Calculated properties

| formula | system | theory | remark | ionisation energy I (mean of top and bottom faces) [eV] | electron affinity χ (two-surface average) [eV] | calculated electronic band gap (counting any surface states) [eV] |
|---|---|---|---|---|---|---|
| free-standing (011) slab of monoclinic (P21/c) Hf0.5Zr0.5O2 with 8 cation layers | Hf and Zr in alternate planes, bare | HSE06 on r2SCAN+rVV10 geometries | not checked against measurements; the k-mesh can miss a band edge | 6.96 | 1.69 | 5.27 |